Computed values

Within r2SCAN with HSE06 band edges + a hydrogenic model with r2SCAN's band mass, a substitutional bromine impurity at the oxygen site in bixbyite diindium trioxide (remark: the host's gap may be too narrow; this method missed its lab check) is found to have a (+1/0) level relative to the valence band maximum of 2.58 eV and a (+1/0) level's depth below the conduction band minimum of 0.03 eV.
Within r2SCAN+rVV10 + SOC, iridium atom replacing molybdenum in a free-standing 2H-MoSe$_{2}$ monolayer (remark: such values missed their lab check) is found to have a (+2/+1) level relative to the valence band maximum of -0.42 eV, a (+2/+1) level's depth below the conduction band minimum of 1.88 eV, a position of the +2/+1 defect transition level relative to E$_{vac}$ of -5.90 eV, a (+1/0) level relative to the valence band maximum of 0.48 eV, a (+1/0) level's depth below the conduction band minimum of 0.99 eV and a position of the +1/0 defect transition level relative to E$_{vac}$ of -5.00 eV.
Within r2SCAN with HSE06 band edges, Si on O's site in hexagonal La2O3 in P-3m1 (on the 2d site with 4 La + 3 O neighbours at a mean 2.60 Å) (remark: r2SCAN misplaces the host's 4f levels; an unsure finite-size correction; the host's gap may be too narrow) is found to have a (+6/+4) level relative to the valence band maximum of 2.91 eV and a (+6/+4) level's depth below the conduction band minimum of 2.37 eV.
Within G0W0@r2SCAN + r2SCAN relaxation energies, Al on Nb's site in B-Nb2O5 in C2/c (remark: a charge may not be stable; the host's gap is unsure; the carriers probably lie mostly on the host's atoms; not converged with the cell's size; not checked against measurements) is found to have a (−1/−2) level relative to the valence band maximum of 0.78 eV.
Br_Se defect in a free-standing 1T-PtSe$_{2}$ monolayer was studied in r2SCAN+rVV10 (remark: such values missed their lab check), where its (+1/0) level relative to the valence band maximum equals 0.75 eV, its (+1/0) level's depth below the conduction band minimum equals 0.82 eV, its position of the +1/0 defect transition level relative to E$_{vac}$ equals -5.20 eV, its (0/−1) level relative to the valence band maximum equals 1.65 eV, its (0/−1) level's depth below the conduction band minimum equals -0.07 eV and its position of the 0/-1 defect transition level relative to E$_{vac}$ equals -4.30 eV.
A substitutional aluminum impurity at the tungsten site in tungstenite (tungsten(IV) sulfide) in P6$_{3}$/mmc, no. 194 was studied in HSE06 hybrid DFT (remark: a lower state may be missing; not checked against measurements), where its (0/−1) level relative to the valence band maximum equals 0.33 eV, its (0/−1) level's depth below the conduction band minimum equals 1.26 eV, its (−1/−2) level relative to the valence band maximum equals 0.94 eV and its (−1/−2) level's depth below the conduction band minimum equals 0.65 eV.
Within r2SCAN+rVV10 with HSE06 band edges, Sn on Pb's site in galena (PbS) in Fm-3m (remark: a charge may not be stable; spin-orbit coupling matters here, and is left out; this method missed its lab check) is found to have a (+2/0) level relative to the valence band maximum of 0.10 eV and a (+2/0) level's depth below the conduction band minimum of 0.71 eV.
Within dielectric-dependent range-separated hybrid r2SCAN, Ti adatom on a freestanding InSe monolayer (remark: such values missed their lab check) is found to have a (+2/+1) level relative to the valence band maximum of 1.06 eV, a (+2/+1) level's depth below the conduction band minimum of 2.12 eV, a position of the +2/+1 defect transition level relative to E$_{vac}$ of -5.88 eV, a (+1/0) level relative to the valence band maximum of 1.91 eV, a (+1/0) level's depth below the conduction band minimum of 1.27 eV and a position of the +1/0 defect transition level relative to E$_{vac}$ of -5.03 eV.
Within HISS, a substitutional osmium impurity at the hafnium site in monoclinic hafnium(IV) oxide (net spin moment: 0 μB for charge -2, 1 μB for charge -3) (remark: one charge is never the lowest (negative U); this method missed its lab check) is found to have a (−2/−3) level relative to the valence band maximum of 5.90 eV and a (−2/−3) level's depth below the conduction band minimum of 0.68 eV.
P on O's site in α-Al2O3 in R-3c (net spin 1 μB at charge +2 and 0 μB at charge +1, in a metastable form at charge +1) was studied in HSE06 hybrid DFT (remark: one charge is never the lowest (negative U)), where its (+2/+1) level relative to the valence band maximum equals 2.77 eV and its (+2/+1) level's depth below the conduction band minimum equals 5.34 eV.
A substitutional phosphorus impurity at the yttrium site in cubic yttrium sesquioxide (24d Wyckoff site with 6 oxygen neighbors, average site–O distance 2.28 Å) was studied in r2SCAN with HSE06 band edges (remark: the host's gap may be too narrow), where its (+2/0) level relative to the valence band maximum equals 3.71 eV and its (+2/0) level's depth below the conduction band minimum equals 1.94 eV.
Interstitial Cu in diamond cubic Si in Fd-3m (in its lowest form at each charge) was studied in r2SCAN meta-GGA, where its (+1/0) level relative to the valence band maximum equals 0.66 eV, its pressure derivative of the (+1/0) level position above the valence-band maximum equals -9 meV/GPa and its pressure derivative of the (+1/0) level depth below the conduction-band minimum equals -9 meV/GPa. Experimentally, Si (Fd-3m) has a defect level below the conduction band of 0.15 eV (for Cu, donor, interstitial Cu).